Computed values

Formula  Symmetry  Functional  Mean atomic volume [Å3/atom]
NpHgCl5  P-1, no. 2  r2SCAN+rVV10  30